Task: estimate the LDA result for TiTaVRh (space group #216).
Answer: mean atomic volume 14.4 A^3/atom

Q: What does PBEsol give for AlB5Sb5As (space group Pm)?
A: The hole eff. mass (directional harmonic avg.) is 0.217 m_0, the shear modulus (VRH average) is 71.83 GPa, the E_Hill is 172.5 GPa, the Poisson's ratio from the Hill-averaged bulk and shear moduli is 0.201 and the Vickers hardness (empirical model) is 10.85 GPa.

Task: estimate the r2SCAN result for TiV₂Sb (space group #40) (lattice fixed to that of TiNb₂Sb).
Answer: electronic DOS in a window of about ±0.2 eV centered on the Fermi energy 1.372 states/eV per atom

Task: estimate the HSE06 result for hexagonal CoNiP.
Answer: computed bandgap 0.00 eV

Task: estimate the HSE06 result for Tl₃VSeS₃ (space group #160).
Answer: hole eff. mass (directional harmonic avg.) 0.897 m_0 and mixing energy relative to Tl₃VS₄ and Tl₃VSe₄ in the I4̄3m structure -1.824 meV/atom

Q: What does LDA give for In₅Al₃P₄Sb₄ (space group #160)?
A: The computed bandgap is 0.00 eV.

Task: estimate the PBEsol result for InSbF6 (space group C2/m) (+1.5% shear strain between [100] and [010]).
Answer: E(ε) − E(0) 0.170 meV/atom and shearing stress (τ) 0.209 GPa

Task: estimate the rVV10 result for Rb₂ZrCl₆ (space group #148) (remark: without LO-TO splitting).
Answer: highest-frequency Γ mode without LO–TO splitting 322 1/cm

Q: What does vdW-DF-cx give for TiPdAu (space group #107)?
A: The lowest Γ-point phonon frequency excluding acoustic modes (imaginary reported as negative) is 136.0 1/cm.

Task: estimate the PBEsol result for IrIn2 (space group P4/mmm) (remark: without LO-TO splitting).
Answer: highest-frequency Γ mode without LO–TO splitting 203 1/cm

Task: estimate the M06-HF result for GaAl₆BN₈ (space group #115) (+2% biaxial strain in (001), no Poisson relaxation).
Answer: computed direct gap Eg,dir 9.764 eV

Task: estimate the r2SCAN result for Ti₃Ir (space group #71).
Answer: formation energy -0.62 eV per atom